Formula	Symmetry	System	Theory	Remark	Result
Pd₃Mg₃P₄	P4̄3m	using the Mg₃Cu₃P₄ cell parameters	r²SCAN	doubtful	density of states within about 0.2 eV of the Fermi level 0.431 states/eV per atom
NiRuSi	P4/nmm	-	optB88-vdW	-	density of states within about 0.2 eV of the Fermi level 1.115 states/eV per atom; spin polarisation near the Fermi level -24.72 %; largest spin moment on one atom 0.572 μB